Calculated properties

With HSE06 + Boltzmann transport with a constant relaxation time, we obtain for LuZn3 (space group Pnma) (r2SCAN structure, axes b < a < c) (remark: the same calculation in r2SCAN missed its lab check on Hall coefficients for a constant mean free path; a component's sign depends on the scattering that is assumed) an ordinary Hall coefficient R_0 at 295 K in a weak field parallel to a (negative for electron-like carriers) of 5.57 ×10⁻¹⁰ m³/C, a low-field Hall coefficient R_0 for H ∥ b at T = 295 K of -1.32 ×10⁻¹⁰ m³/C, an ordinary part of the weak-field Hall coefficient at 295 K for H//c (R_H < 0 if electron-like) of 4.06 ×10⁻¹⁰ m³/C and an ordinary ⟨R_H⟩ (295 K, B → 0, orientation average) of 2.77 ×10⁻¹⁰ m³/C.
Calculations on Pt5SnP (space group P4/mmm) (r2SCAN structure) with PBEsol + Boltzmann transport with a constant relaxation time (remark: the same calculation in r2SCAN missed its lab check on Hall coefficients for a constant mean free path; the lattice has imaginary phonons at 295 K in one or more functionals; a component's sign depends on the scattering that is assumed) yield an ordinary Hall coefficient R_0 at 295 K in a weak field parallel to a (negative for electron-like carriers) of 1.53 ×10⁻¹⁰ m³/C, an ordinary part of the weak-field Hall coefficient at 295 K for H//c (R_H < 0 if electron-like) of -3.46 ×10⁻¹⁰ m³/C and an ordinary ⟨R_H⟩ (295 K, B → 0, orientation average) of -0.136 ×10⁻¹⁰ m³/C.
With r2SCAN + Boltzmann transport with a constant mean free path, we obtain for ZrGa (space group I41/amd) (at the r2SCAN equilibrium geometry) (remark: this method missed its lab check; the mean Hall coefficient's sign depends on the scattering that is assumed; the bands' parts of the mean Hall coefficient nearly cancel, so unequal scattering could change even its sign; so anisotropic that a polycrystal's value can lie far from the mean) an ordinary Hall coefficient R_0 at 295 K in a weak field parallel to a (negative for electron-like carriers) of -0.198 ×10⁻¹⁰ m³/C, an ordinary part of the weak-field Hall coefficient at 295 K for H//c (R_H < 0 if electron-like) of 0.195 ×10⁻¹⁰ m³/C and an ordinary ⟨R_H⟩ (295 K, B → 0, orientation average) of -0.067 ×10⁻¹⁰ m³/C.
Calculations on Heusler YPd2Pb (space group Fm-3m) (r2SCAN structure) with r2SCAN + Boltzmann transport with a constant mean free path (remark: this method missed its lab check; the lattice has imaginary phonons at 295 K in one or more functionals) yield a 295 K ordinary Hall coeff. (low field, − for electrons, + for holes) of 2.71 ×10⁻¹⁰ m³/C.
With PBEsol + Boltzmann transport with a constant relaxation time, we obtain for TiRhSi (space group Pnma) (r2SCAN cell and atomic positions, with c > a > b) (remark: the same calculation in r2SCAN missed its lab check on Hall coefficients for a constant mean free path; a component's sign depends on the scattering that is assumed) an ordinary Hall coefficient R_0 at 295 K in a weak field parallel to a (negative for electron-like carriers) of 1.06 ×10⁻¹⁰ m³/C, a low-field Hall coefficient R_0 for H ∥ b at T = 295 K of 3.21 ×10⁻¹⁰ m³/C, an ordinary part of the weak-field Hall coefficient at 295 K for H//c (R_H < 0 if electron-like) of 0.888 ×10⁻¹⁰ m³/C and an ordinary ⟨R_H⟩ (295 K, B → 0, orientation average) of 1.72 ×10⁻¹⁰ m³/C.
Calculations on Bi9I2 (space group P21/m) (r2SCAN cell and atomic positions, with c > a > b) with HSE06 + Boltzmann transport with a constant mean free path (remark: the same calculation in r2SCAN missed its lab check; without dispersion, so weakly bound layers or chains may lie too far apart; the mean Hall coefficient's sign depends on the scattering that is assumed; so anisotropic that a polycrystal's value can lie far from the mean) yield an ordinary ⟨R_H⟩ (295 K, B → 0, orientation average) of 9.52 ×10⁻¹⁰ m³/C.
With HSE06 + Boltzmann transport with a constant relaxation time, we obtain for V3GeN (space group Cmcm) (r²SCAN geometry, a < c < b setting) (remark: the same calculation in r2SCAN missed its lab check on Hall coefficients for a constant mean free path; a lower, magnetic state may exist; a component's sign depends on the scattering that is assumed) an ordinary Hall coefficient R_0 at 295 K in a weak field parallel to a (negative for electron-like carriers) of -1.22 ×10⁻¹⁰ m³/C, a low-field Hall coefficient R_0 for H ∥ b at T = 295 K of -0.757 ×10⁻¹⁰ m³/C, an ordinary part of the weak-field Hall coefficient at 295 K for H//c (R_H < 0 if electron-like) of -5.79 ×10⁻¹⁰ m³/C and an ordinary ⟨R_H⟩ (295 K, B → 0, orientation average) of -2.59 ×10⁻¹⁰ m³/C.
With r2SCAN + spin-orbit coupling + Boltzmann transport with a constant mean free path, we obtain for AuCu3-type LaPb3 (at the r2SCAN equilibrium geometry) (remark: the same calculation in r2SCAN missed its lab check; the mean Hall coefficient's sign depends on the scattering that is assumed) a 295 K ordinary Hall coeff. (low field, − for electrons, + for holes) of 6.51 ×10⁻¹⁰ m³/C.
With r2SCAN + spin-orbit coupling + Boltzmann transport with a constant relaxation time, we obtain for VIr3 (space group Pm-3m) (at the r2SCAN equilibrium geometry) (remark: the same calculation in r2SCAN missed its lab check on Hall coefficients for a constant mean free path) a 295 K ordinary Hall coeff. (low field, − for electrons, + for holes) of 3.25 ×10⁻¹⁰ m³/C.
Calculations on Zr5AlSb3 (space group P63/mcm) (at the r2SCAN equilibrium geometry) with PBEsol + Boltzmann transport with a constant relaxation time (remark: the same calculation in r2SCAN missed its lab check on Hall coefficients for a constant mean free path) yield an ordinary Hall coefficient R_0 at 295 K in a weak field parallel to a (negative for electron-like carriers) of -2.44 ×10⁻¹⁰ m³/C, an ordinary part of the weak-field Hall coefficient at 295 K for H//c (R_H < 0 if electron-like) of -8.79 ×10⁻¹⁰ m³/C and an ordinary ⟨R_H⟩ (295 K, B → 0, orientation average) of -4.56 ×10⁻¹⁰ m³/C.
Calculations on ScNi4As2 (space group P42/mnm) (at the r2SCAN equilibrium geometry) with LAK + Boltzmann transport with a constant mean free path (remark: the same calculation in r2SCAN missed its lab check; the mean Hall coefficient's sign depends on the scattering that is assumed; so anisotropic that a polycrystal's value can lie far from the mean) yield an ordinary Hall coefficient R_0 at 295 K in a weak field parallel to a (negative for electron-like carriers) of -3.42 ×10⁻¹⁰ m³/C, an ordinary part of the weak-field Hall coefficient at 295 K for H//c (R_H < 0 if electron-like) of -2.38 ×10⁻¹⁰ m³/C and an ordinary ⟨R_H⟩ (295 K, B → 0, orientation average) of -3.07 ×10⁻¹⁰ m³/C.
With r2SCAN + spin-orbit coupling + Boltzmann transport with a constant mean free path, we obtain for LaTe2 (space group Pma2) (r2SCAN structure, axes b < a < c) (remark: the same calculation in r2SCAN missed its lab check; without dispersion, so weakly bound layers or chains may lie too far apart; its Fermi surface is small, so slight doping could change this greatly; so anisotropic that a polycrystal's value can lie far from the mean) an ordinary Hall coefficient R_0 at 295 K in a weak field parallel to a (negative for electron-like carriers) of -807 ×10⁻¹⁰ m³/C, a low-field Hall coefficient R_0 for H ∥ b at T = 295 K of -466 ×10⁻¹⁰ m³/C, an ordinary part of the weak-field Hall coefficient at 295 K for H//c (R_H < 0 if electron-like) of 335 ×10⁻¹⁰ m³/C and an ordinary ⟨R_H⟩ (295 K, B → 0, orientation average) of -313 ×10⁻¹⁰ m³/C.
Calculations on RhSn2 (space group I4/mcm) with r2SCAN + Boltzmann transport with electron-phonon scattering (remark: this method missed its lab check on Hall coefficients for a constant mean free path) yield an ordinary Hall coefficient R_0 at 295 K in a weak field parallel to a (negative for electron-like carriers) of 3.99 ×10⁻¹⁰ m³/C, an ordinary part of the weak-field Hall coefficient at 295 K for H//c (R_H < 0 if electron-like) of 0.414 ×10⁻¹⁰ m³/C, an ordinary ⟨R_H⟩ (295 K, B → 0, orientation average) of 2.80 ×10⁻¹⁰ m³/C and a phonon-limited Hall mobility at 295 K from direction-averaged transport coefficients of 15 cm2/V·s.
Calculations on Sn4As3 (space group R-3m) (at the r2SCAN equilibrium geometry) with LAK + Boltzmann transport with a constant mean free path (remark: the same calculation in r2SCAN missed its lab check; without dispersion, so weakly bound layers or chains may lie too far apart; the mean Hall coefficient's sign depends on the scattering that is assumed) yield an ordinary Hall coefficient R_0 at 295 K in a weak field parallel to a (negative for electron-like carriers) of 2.74 ×10⁻¹⁰ m³/C, an ordinary part of the weak-field Hall coefficient at 295 K for H//c (R_H < 0 if electron-like) of 3.37 ×10⁻¹⁰ m³/C and an ordinary ⟨R_H⟩ (295 K, B → 0, orientation average) of 2.95 ×10⁻¹⁰ m³/C.
With LAK + Boltzmann transport with a constant relaxation time, we obtain for ZrCoP (space group Pnma) (r2SCAN cell and atomic positions, with c > a > b) (remark: the same calculation in r2SCAN missed its lab check on Hall coefficients for a constant mean free path) an ordinary Hall coefficient R_0 at 295 K in a weak field parallel to a (negative for electron-like carriers) of -177 ×10⁻¹⁰ m³/C, a low-field Hall coefficient R_0 for H ∥ b at T = 295 K of 12.6 ×10⁻¹⁰ m³/C, an ordinary part of the weak-field Hall coefficient at 295 K for H//c (R_H < 0 if electron-like) of 100 ×10⁻¹⁰ m³/C and an ordinary ⟨R_H⟩ (295 K, B → 0, orientation average) of -21.4 ×10⁻¹⁰ m³/C.
Calculations on MoSi2-type Ti2Pd (space group I4/mmm) (r2SCAN structure) with PBEsol + Boltzmann transport with a constant mean free path (remark: the same calculation in r2SCAN missed its lab check) yield an ordinary Hall coefficient R_0 at 295 K in a weak field parallel to a (negative for electron-like carriers) of 0.431 ×10⁻¹⁰ m³/C, an ordinary part of the weak-field Hall coefficient at 295 K for H//c (R_H < 0 if electron-like) of -0.246 ×10⁻¹⁰ m³/C and an ordinary ⟨R_H⟩ (295 K, B → 0, orientation average) of 0.205 ×10⁻¹⁰ m³/C.
With r2SCAN + spin-orbit coupling + Boltzmann transport with a constant mean free path, we obtain for Pt3Sb (space group I4/mmm) (r2SCAN structure) (remark: the same calculation in r2SCAN missed its lab check; so anisotropic that a polycrystal's value can lie far from the mean) an ordinary Hall coefficient R_0 at 295 K in a weak field parallel to a (negative for electron-like carriers) of 7.06 ×10⁻¹⁰ m³/C, an ordinary part of the weak-field Hall coefficient at 295 K for H//c (R_H < 0 if electron-like) of 8.30 ×10⁻¹⁰ m³/C and an ordinary ⟨R_H⟩ (295 K, B → 0, orientation average) of 7.47 ×10⁻¹⁰ m³/C.
Calculations on Mg2Ir5BeB2 (space group P4/mbm) (r2SCAN structure) with r2SCAN + spin-orbit coupling + Boltzmann transport with a constant relaxation time (remark: the same calculation in r2SCAN missed its lab check on Hall coefficients for a constant mean free path; may not be converged; so anisotropic that a polycrystal's value can lie far from the mean) yield an ordinary Hall coefficient R_0 at 295 K in a weak field parallel to a (negative for electron-like carriers) of 0.677 ×10⁻¹⁰ m³/C, an ordinary part of the weak-field Hall coefficient at 295 K for H//c (R_H < 0 if electron-like) of 7.14 ×10⁻¹⁰ m³/C and an ordinary ⟨R_H⟩ (295 K, B → 0, orientation average) of 2.83 ×10⁻¹⁰ m³/C.
With r2SCAN + spin-orbit coupling + Boltzmann transport with a constant relaxation time, we obtain for SrNiIn4 (space group Cmcm) (r²SCAN geometry, a < c < b setting) (remark: the same calculation in r2SCAN missed its lab check on Hall coefficients for a constant mean free path) an ordinary Hall coefficient R_0 at 295 K in a weak field parallel to a (negative for electron-like carriers) of -0.471 ×10⁻¹⁰ m³/C, a low-field Hall coefficient R_0 for H ∥ b at T = 295 K of 0.701 ×10⁻¹⁰ m³/C, an ordinary part of the weak-field Hall coefficient at 295 K for H//c (R_H < 0 if electron-like) of 2.69 ×10⁻¹⁰ m³/C and an ordinary ⟨R_H⟩ (295 K, B → 0, orientation average) of 0.973 ×10⁻¹⁰ m³/C.
Calculations on Sr10Al4Si6O (space group Immm) (r2SCAN-relaxed structure, a < b < c) with r2SCAN + spin-orbit coupling + Boltzmann transport with a constant relaxation time (remark: the same calculation in r2SCAN missed its lab check on Hall coefficients for a constant mean free path; the mean Hall coefficient's sign depends on the scattering that is assumed; so anisotropic that a polycrystal's value can lie far from the mean; numerically unsure, as it hardly conducts in one direction) yield an ordinary Hall coefficient R_0 at 295 K in a weak field parallel to a (negative for electron-like carriers) of -149 ×10⁻¹⁰ m³/C, a low-field Hall coefficient R_0 for H ∥ b at T = 295 K of -44.5 ×10⁻¹⁰ m³/C, an ordinary part of the weak-field Hall coefficient at 295 K for H//c (R_H < 0 if electron-like) of -2.37 ×10⁻¹⁰ m³/C and an ordinary ⟨R_H⟩ (295 K, B → 0, orientation average) of -65.3 ×10⁻¹⁰ m³/C.
Calculations on C15 Al2Ca (space group Fd-3m) (at the r2SCAN equilibrium geometry) with r2SCAN + Boltzmann transport with a constant mean free path (remark: this method missed its lab check) yield a 295 K ordinary Hall coeff. (low field, − for electrons, + for holes) of 3.18 ×10⁻¹⁰ m³/C.
With HSE06 + Boltzmann transport with a constant mean free path, we obtain for TiCuGe (space group Pnma) (r2SCAN cell and atomic positions, with c > a > b) (remark: the same calculation in r2SCAN missed its lab check) an ordinary Hall coefficient R_0 at 295 K in a weak field parallel to a (negative for electron-like carriers) of 0.028 ×10⁻¹⁰ m³/C, a low-field Hall coefficient R_0 for H ∥ b at T = 295 K of 5.07 ×10⁻¹⁰ m³/C, an ordinary part of the weak-field Hall coefficient at 295 K for H//c (R_H < 0 if electron-like) of 2.37 ×10⁻¹⁰ m³/C and an ordinary ⟨R_H⟩ (295 K, B → 0, orientation average) of 2.49 ×10⁻¹⁰ m³/C.
Calculations on TaNiP (space group Pnma) (r2SCAN cell and atomic positions, with c > a > b) with PBEsol + Boltzmann transport with a constant relaxation time (remark: the same calculation in r2SCAN missed its lab check on Hall coefficients for a constant mean free path) yield an ordinary Hall coefficient R_0 at 295 K in a weak field parallel to a (negative for electron-like carriers) of 7.60 ×10⁻¹⁰ m³/C, a low-field Hall coefficient R_0 for H ∥ b at T = 295 K of 23.4 ×10⁻¹⁰ m³/C, an ordinary part of the weak-field Hall coefficient at 295 K for H//c (R_H < 0 if electron-like) of -15.9 ×10⁻¹⁰ m³/C and an ordinary ⟨R_H⟩ (295 K, B → 0, orientation average) of 5.05 ×10⁻¹⁰ m³/C.
With r2SCAN + spin-orbit coupling + Boltzmann transport with a constant relaxation time, we obtain for LiGe (space group I41/amd) (r2SCAN structure) (remark: the same calculation in r2SCAN missed its lab check on Hall coefficients for a constant mean free path) an ordinary Hall coefficient R_0 at 295 K in a weak field parallel to a (negative for electron-like carriers) of 7.34 ×10⁻¹⁰ m³/C, an ordinary part of the weak-field Hall coefficient at 295 K for H//c (R_H < 0 if electron-like) of 2.25 ×10⁻¹⁰ m³/C and an ordinary ⟨R_H⟩ (295 K, B → 0, orientation average) of 5.64 ×10⁻¹⁰ m³/C.
With LAK + Boltzmann transport with a constant mean free path, we obtain for ScAu4 (space group I4/m) (at the r2SCAN equilibrium geometry) (remark: the same calculation in r2SCAN missed its lab check; a component's sign depends on the scattering that is assumed) an ordinary Hall coefficient R_0 at 295 K in a weak field parallel to a (negative for electron-like carriers) of 4.03 ×10⁻¹⁰ m³/C, an ordinary part of the weak-field Hall coefficient at 295 K for H//c (R_H < 0 if electron-like) of 0.307 ×10⁻¹⁰ m³/C and an ordinary ⟨R_H⟩ (295 K, B → 0, orientation average) of 2.79 ×10⁻¹⁰ m³/C.
With LAK + Boltzmann transport with a constant mean free path, we obtain for YRh2 (space group Fd-3m) (r2SCAN structure) (remark: the same calculation in r2SCAN missed its lab check) a 295 K ordinary Hall coeff. (low field, − for electrons, + for holes) of 2.30 ×10⁻¹⁰ m³/C.
With r2SCAN + spin-orbit coupling + Boltzmann transport with a constant relaxation time, we obtain for alpha-ThSi2-type LaGe2 (space group I41/amd) (r2SCAN structure) (remark: the same calculation in r2SCAN missed its lab check on Hall coefficients for a constant mean free path) an ordinary Hall coefficient R_0 at 295 K in a weak field parallel to a (negative for electron-like carriers) of -2.00 ×10⁻¹⁰ m³/C, an ordinary part of the weak-field Hall coefficient at 295 K for H//c (R_H < 0 if electron-like) of -7.64 ×10⁻¹⁰ m³/C and an ordinary ⟨R_H⟩ (295 K, B → 0, orientation average) of -3.88 ×10⁻¹⁰ m³/C.
Calculations on platinum(II,IV) oxide (space group Pm-3n) (at the r2SCAN equilibrium geometry) with r2SCAN + Boltzmann transport with a constant mean free path (remark: this method missed its lab check; the bands' parts of the mean Hall coefficient nearly cancel, so unequal scattering could change even its sign) yield a 295 K ordinary Hall coeff. (low field, − for electrons, + for holes) of 1.00 ×10⁻¹⁰ m³/C.
With r2SCAN + Boltzmann transport with a constant mean free path, we obtain for BaIrIn4 (space group Pmma) (crystal structure from r²SCAN, cell edges b, c, a in order of increasing length) (remark: this method missed its lab check) an ordinary Hall coefficient R_0 at 295 K in a weak field parallel to a (negative for electron-like carriers) of 7.80 ×10⁻¹⁰ m³/C, a low-field Hall coefficient R_0 for H ∥ b at T = 295 K of 14.7 ×10⁻¹⁰ m³/C, an ordinary part of the weak-field Hall coefficient at 295 K for H//c (R_H < 0 if electron-like) of 9.47 ×10⁻¹⁰ m³/C and an ordinary ⟨R_H⟩ (295 K, B → 0, orientation average) of 10.7 ×10⁻¹⁰ m³/C.
Calculations on Ti5CuSb3 (space group P63/mcm) (at the r2SCAN equilibrium geometry) with LAK + Boltzmann transport with a constant relaxation time (remark: the same calculation in r2SCAN missed its lab check on Hall coefficients for a constant mean free path; so anisotropic that a polycrystal's value can lie far from the mean) yield an ordinary Hall coefficient R_0 at 295 K in a weak field parallel to a (negative for electron-like carriers) of 6.96 ×10⁻¹⁰ m³/C, an ordinary part of the weak-field Hall coefficient at 295 K for H//c (R_H < 0 if electron-like) of -17.1 ×10⁻¹⁰ m³/C and an ordinary ⟨R_H⟩ (295 K, B → 0, orientation average) of -1.07 ×10⁻¹⁰ m³/C.
With HSE06 + Boltzmann transport with a constant mean free path, we obtain for gamma2′-AuCd (r2SCAN cell and atomic positions, with c > a > b) (remark: the same calculation in r2SCAN missed its lab check; the mean Hall coefficient's sign depends on the scattering that is assumed) an ordinary Hall coefficient R_0 at 295 K in a weak field parallel to a (negative for electron-like carriers) of 0.665 ×10⁻¹⁰ m³/C, a low-field Hall coefficient R_0 for H ∥ b at T = 295 K of 0.161 ×10⁻¹⁰ m³/C, an ordinary part of the weak-field Hall coefficient at 295 K for H//c (R_H < 0 if electron-like) of 0.471 ×10⁻¹⁰ m³/C and an ordinary ⟨R_H⟩ (295 K, B → 0, orientation average) of 0.432 ×10⁻¹⁰ m³/C.
With r2SCAN + Boltzmann transport with electron-phonon scattering, we obtain for CsCl-type Mg0.5Hg0.5 (remark: this method missed its lab check on Hall coefficients for a constant mean free path; the functionals disagree on the Hall coefficient's sign; the phonons aren't converged) a 295 K ordinary Hall coeff. (low field, − for electrons, + for holes) of 0.130 ×10⁻¹⁰ m³/C and a phonon-limited μ_H(295 K) of 1.9 cm2/V·s.